Simulation summary

cobalt monoaluminide (space group Pm-3m), fixed RuAl cell by r²SCAN => magnetic moment per atom 0.21 μB/atom
La-Ni-Cu compound LaNi₄Cu (space group P-6m2) by GGA-PBE (remark: doubtful: the run may have ended in a false, metastable or unconverged electronic or spin state) => magnetic moment per atom 0.01 μB/atom
HoAs (space group Fm-3m), +3% biaxial strain in the (110) plane, other dimensions held by GGA-PBE (remark: not the ground state) => magnetic moment per atom 1.91 μB/atom
Co3Al3Si4 (space group Im-3m) by GGA-PBE => magnetic moment per atom 0.00 μB/atom